AlGaSSe2 in P4_3; PBEsol0 (remark: doubtful: it includes the strain energy of another functional's geometry); energy difference ΔE with respect to the Pmm2 ordered configuration: 2.300 meV per atom
GeSnO4 in C2; DFT (r2SCAN); formation enthalpy: -1.59 eV atom⁻¹
Ti15Cd6Bi2As in Fmmm; DFT-PBEsol; θD^el: 296.4 K
HgPb5S6 in C2/m, (001) biaxial strain, ε∥ = +1.6%, ε⊥ = 0; DFT-PBEsol; electron effective mass: 0.21 m_e